Calculated properties

We ran r2SCAN+rVV10 on the reaction Zn-O + HBr → Zn-Br + H-O of one molecule with one Zn-O bond in InGaZnO4 (amorphous) (attack on Zn in one ZnO4 unit, breaking a representative 2.01 Å bond to O with 2 Zn and 2 In neighbors at 107°, 118° and 127° to that bond) (remark: this method missed its lab check on reaction energies; a learned potential made the glass; other bonds change too; the search is unsure in glasses with a metal; the molecule falls apart with no barrier) and found that its reaction energy (from the free gas and the empty glass, negative if favourable) is 0.99 eV. When Cl at the asymmetric 35.4° grain boundary (1 -4 1)/(-11 -4 5) (Σ27) in L12 Al3Sc (lowest-energy configuration from the search, coverage 1.88 nm⁻²) is calculated with r2SCAN meta-GGA (remark: not checked against measurements; the solute changed the boundary's structure; counted from an added atom in the bulk, though it's lower there on a host's site; a lower structure may exist), the segregation energy from an interstitial site in bulk Al3Sc (negative if bound) (mean per solute atom) is -4.73 eV. We ran HSE06 hybrid DFT on the V_O-Sb_Ge associate in rutile germania (P42/mnm) (most stable geometry for each charge state) (remark: the pair may not be bound; not checked against measurements) and found that its transition level above the valence band top at a hydrostatic volume change of -1.5% (+3/+1) is 1.181 eV, its transition level above the valence band top at a hydrostatic volume change of +1.5% (+3/+1) is 1.266 eV, its transition level above the valence band top at -2% biaxial strain in the (001) plane (+3/+1) is 1.247 eV, its transition level above the valence band top at +2% biaxial strain in the (001) plane (+3/+1) is 1.234 eV, its transition level above the valence band top at -1% strain under uniaxial stress along [100] (+3/+1) is 1.232 eV and its transition level above the valence band top at +1% strain under uniaxial stress along [100] (+3/+1) is 1.229 eV. When the reaction Ni(PF3)* → Ni* + PF3* on Ni/Si-terminated NiSi(010) (axes b < a < c) is calculated with optB88-vdW//rev-vdW-DF2 (remark: this method puts whole depositions too far uphill), the reaction energy (each species adsorbed separately) is 0.45 eV.